Calculations on F_i defect in amorphous In-Ga-Zn oxide, cation ratio In:Ga:Zn = 1:3:6 (site occupied as fluoride at defect charge -1, F shared by two In cations 2.13 and 2.21 Å away, electron chemical potential at the CBM, ½F2 reference state) with r2SCAN (remark: a learned potential made the glass; not checked against measurements; one site in one model) yield a formation energy in charge state -1 of -4.24 eV.

With PBE0-D3(BJ)//ωB97X-D3(BJ), we obtain for the gas-phase formation of Rh(CH2CHCH2)2(SiHCl2) and CH3CHCH2 from Rh(CH2CHCH2)3 and SiH2Cl2 by silylation (remark: not checked against measurements) a reaction enthalpy ΔHr (298 K) of -83.7 kJ/mol.

With r²SCAN ΔSCF, we obtain for a Ga atom (neighbours O at 1.84, 1.86 and 1.89 Å; H at 1.65 Å; nearest metal Zn at 2.86 Å; 1.65 Å from the defect) at an O vacancy holding two H (charge 0; as two H on metals; the missing O was bonded to 1 In and 2 Ga; nearest metals Ga at 1.6 Å, In at 2.2 Å, Ga at 2.5 Å, Zn at 2.9 Å and Ga at 3.6 Å) in low-density a-InGaZnO4 (ρ = 5.53 g/cm³) (remark: not checked against measurements; a learned potential made the glass) a Ga 2p core-level binding energy shift relative to the Ga average in the defect-free film of -0.04 eV.

With r2SCAN, we obtain for a carbon–oxygen defect pair (C_{i}–O_{i}) in 4H-silicon carbide (P63mc, hexagonal) (4H, q = 0, C site (4 × Si at 1.88–1.90 Å)) (remark: such values missed their lab check) an initial-state C 1s core-level binding energy shift relative to the pristine crystal for an atom 1.0 Å from the defect center of 1.78 eV, an initial-state C 1s core-level binding energy shift relative to the pristine crystal for an atom 1.1 Å from the defect center of -0.33 eV, a carbon 1s initial-state core-level shift (CLS) in binding energy with respect to the pristine crystal, for the one atom with the lower value among 2 inequivalent types 2.6 Å from the center of the defect of -0.23 eV, a C 1s BE(defective) − BE(pristine), initial state only, single atom, higher-valued of 2 kinds of site at 2.6 Å from the defect centre of -0.16 eV, an initial-state C 1s core-level binding energy shift relative to the pristine crystal for an atom 2.7 Å from the defect center of 0.17 eV and an initial-state C 1s core-level binding energy shift relative to the pristine crystal for an atom 3.2 Å from the defect center of -0.43 eV.

With LDA, we obtain for Zn/Ti co-doped zinc-blende AlN (16.7% Zn and 16.7% Ti, as fractions of cation sites) (fully relaxed, single Al32Zn8Ti8N48 SQS) (remark: not checked against measurements) a ΔE relative to wurtzite of 17.4 meV per formula unit.

With HSE06 ΔSCF on r²SCAN+rVV10 geometries, we obtain for a surface O atom (bonded to Si, and to Al of the adsorbate; accepting an H bond from O; 0.2 Å below the adsorbate-free surface's top heavy atom) beside the adsorbed product of the step O-AlMe2* + O3 → O-AlMe(CH2-OOOH)* (earlier: AlMe3 monomer binds at O-H and loses Me as CH4) on (101) face of alpha-cristobalite SiO2 carrying 4.9 hydroxyls per square nanometre as single silanols (adsorbed at an areal density of 0.61/nm²) (remark: its lab check passed, but had no case like this; the product may have lower forms) an O 1s binding energy (referenced to the vacuum level of the adsorbate-free surface, calibrated to one measured line) of 537.00 eV and an O 1s core-level shift with respect to the substrate line of -0.95 eV.

With rev-vdW-DF2, we obtain for the dissociation of adsorbed HBr into adsorbed Br and H on Si-terminated hexagonal MoSi2(10-11) a TS Br···H distance (bond cleavage) of 1.60 Å, a rigid-slab imaginary frequency at the first-order saddle point, given as a positive number of 101 1/cm, a net adsorbate charge at the transition state from Bader analysis of -0.17 e and a zero-point energy contribution to the forward activation barrier of -0.05 eV.

With r²SCAN+rVV10, we obtain for the reaction O-H* + HfCpCl3 → O-HfCl3* + CpH (HfCpCl3 = trichloro(cyclopentadienyl)hafnium) at a full inhibitor layer of bis(dimethylamino)dimethylsilane (bound by SiMe2(NMe2)2 + H* → SiC4H12N* + C2H7N; 1.7 per nm²), less one molecule per cell, on amorphous HfO2 with 6.7 OH per 100 Å² of surface (simulation cell cross-section 1.19 nm²) (remark: an unconfirmed saddle; one patch of a glass that a learned potential made; other bonds change too) a length of the reacting H–C bond in the transition-state structure of 2.98 Å, a length of the reacting Hf–O bond in the transition-state structure of 2.90 Å, a length of the reacting O–H bond in the transition-state structure of 0.96 Å, a minimum reacting Hf-C separation at the transition state among 5 of 2.54 Å and a longest of the 5 reacting Hf–C distances at the transition state of 2.57 Å.

Calculations on the reaction CH3SO3* → CH3* + SO2* + O* at a full inhibitor layer of methanesulfonic acid (bound by MeSO3H → CH3SO3* + ½ H2; 6.1 per nm²) on bare W(110) (1.48 nm² cell) with r²SCAN+rVV10 (remark: this method missed its lab check on layers' densities and losses; other bonds change too; the products may lie far above their lowest places) yield a ΔE_rxn to the adsorbed products of 1.05 eV.

Calculations on the aqueous equilibrium [HfF5(OH)]²⁻ + HF ⇌ [HfF6]²⁻ + H2O with DLPNO-CCSD(T)/CBS//B3LYP-D4 plus ωB97M-V/SMD solvation with no outer waters (remark: not checked against measurements, and ωB97M-V/SMD's mean absolute error on binding constants is 8.1 log units) yield a log K at 25 °C of 11.6.

With transition-state theory on optB88-vdW//r²SCAN+rVV10, we obtain for trichloro(cyclopentadienyl)hafnium adsorbed on a full inhibitor layer of aniline (bound by aniline → C6H6N* + ½ H2; 1.9 per nm²), less one molecule per cell, on clean (0001) facet of Ru (simulation cell cross-section 1.57 nm²) (remark: not checked against measurements; with estimated vibrations) a kB T² d ln k_des/dT for molecular desorption at 250 °C of 2.13 eV, a log10(k_des/s⁻¹) for molecular desorption at 150 °C of -6.3, a log10(k_des/s⁻¹) for molecular desorption at 250 °C of -1.4 and a log10(k_des/s⁻¹) for molecular desorption at 350 °C of 1.9.

Calculations on molybdenum interstitial migration in Ti2CN (I41/amd, tetragonal) (ordered alloy) with RPBE on r²SCAN geometries (remark: not checked against measurements) yield a migration barrier within the (001) plane of 1.10 eV, a migration energy for three-dimensional diffusion of 1.23 eV and a formation energy of the highest transition state for Mo migration, referenced to bulk Mo of 10.33 eV.

With RPBE//rev-vdW-DF2, we obtain for the loss of one I atom from adsorbed AlHI to the Al/Sc-terminated Al3Sc(111) surface, leaving AlH* and I* an activation energy from the adsorbed reactant of 0.23 eV.

With r2SCAN, we obtain for antipolar Pbca ZrO2 with a cation-site Sn fraction of 3.12% and an uncompensated O-site vacancy fraction of 1.56% (fully relaxed, single Zr31SnO63 SQS) (remark: not checked against measurements) a total energy difference with respect to the polar Pca2_1 polymorph of -4.3 meV per formula unit.

Calculations on an O vacancy with added H near the interface of amorphous Al2O3 on amorphous SiO2 (1.2 Å into the amorphous Al2O3 from interface 1) with TASK (remark: one site in one model; the same calculation in HSE06 missed its lab check) yield an ε(+1/-1) − E_VBM, a-Al2O3 of 3.71 eV.

Calculations on gaseous Mo(NH3) (name: amminemolybdenum) with ωB97X-D3(BJ) (remark: a ground state's spin is unsure) yield a zero-point vibrational energy of 1.001 eV, a lowest harmonic vibrational frequency of 214 1/cm and a highest harmonic frequency of 3617 1/cm.

With r²SCAN+rVV10, we obtain for polar Pca2₁ Hf0.5Zr0.5O2 containing Al on 6.25% of cation sites together with compensating O-site vacancies on 1.56% of O sites ((001) film, +1% epitaxial strain, one Hf15Zr15Al2O63 SQS supercell) a volume per cation of 33.69 Å³, an average polar distortion amplitude per anion, measured from the fluorite positions of 0.225 Å and a σin-plane, mean (+ tensile, − compressive) of 4.0 GPa.

Calculations on the conversion of adsorbed CH3CH(CH3)NCHCNC(CH2)CH3 and adsorbed oxygen into adsorbed CH3CH(CH3)NCHCNC(CH2)CH2 and adsorbed OH on Ni(111) with RPBE//rev-vdW-DF2 (remark: the barrier may be too low, as DFT didn't follow the whole path) yield an ETS − EIS, with the reactants adsorbed separately as the initial state of 1.32 eV.

With scalar-relativistic MP2, we obtain for the ruthenium–indium neutral-atom pair in isolation (lowest-energy electronic solution found, classical scattering integral over the repulsive part of the pair potential, energy as ECM) (remark: not checked against measurements; less sure, as one determinant describes the pair poorly) a momentum-transfer cross section at 100 eV of 5.19 Å² and a momentum-transfer cross section at 300 eV of 3.32 Å².

With optB86b-vdW, we obtain for an antiparallel bilayer of CdBr2 on InSe in AbbA AcB stacking (sites lettered from the bottom, anions in capitals, strained to a common lattice) (remark: not checked against measurements; sensitive to the choice of valence shells) a stacking energy relative to AbbA BaC of 74.58 meV per unit cell and a vertical separation between the closest atomic planes of neighboring layers of 3.796 Å.

With PBEsol + Landauer transport, we obtain for silicon at the symmetric [-111] tilt boundary Σ13 (431) of bcc molybdenum (occupying Mo lattice sites, 0.99 solutes per nm²) (remark: the same calculation in r2SCAN missed its lab check on pure metals' clean boundaries; may not be converged) an additional specific resistance due to the solute of 0.076 fΩ m², a specific resistance of 0.847 fΩ m², a mean electron reflectivity of 51.0 % and an area-normalised Landauer conductance, G/A of 0.6022 ×10¹⁵ S/m².

With RPBE//r²SCAN+rVV10, we obtain for the etch step (*N)3SiF + H2O(g) → (*N)2SiF(OH) + *NH (H2O breaking the Si-N back bond) on amorphous Si3N4 with 4.3 F and 4.3 NH per nm² (at the Si that starts bonded to F at 1.58, N at 1.73, N at 1.77 and N at 1.80 Å, whose 1.80 Å bond breaks, 1.16 nm² cell) (remark: not checked against measurements; its edge-sharing tetrahedra may be unusually reactive; one patch of a glass that a learned potential made; one site of one small amorphous model; the surface is metastable, as it has a lower form) a relative energy of the product (separated reactants = 0) of -1.14 eV.

With ωB97M-V with measured sublimation enthalpies, we obtain for the reaction 1/2 [RhCl(PF3)2]2(g) + 1/6 (CH3)2NNH2(g) → Rh(s) + 2 PF3(g) + 1/3 HCN(g) + HCl(g) (remark: this method missed its lab check) a ΔH_rxn(298 K) of 0.93 eV.

With r2SCAN, we obtain for an O atom (of a hydroxyl; neighbours Ga at 1.96 Å (which has 4 O), In at 2.27 Å (6 O), In at 2.30 Å (6 O); H at 1.001 Å; 1.0 Å from the defect) at interstitial H (charge +1; as a hydroxyl; nearest metals Zn at 2.4 Å, In at 2.6 Å, Ga at 2.6 Å, In at 2.8 Å and In at 3.1 Å) in amorphous mixed oxide of indium, gallium and zinc in the atomic proportions 5:1:3 (remark: not checked against measurements; a learned potential made the glass; without the cell's charged background, about 0.2 eV higher per unit of positive charge; with the core hole its sign may differ) an initial-state O 1s core-level shift (CLS) from the mean O binding energy in the defect-free film of 1.02 eV and an O 1s BE shift (initial state only, same atom, defective minus pristine) of 1.05 eV.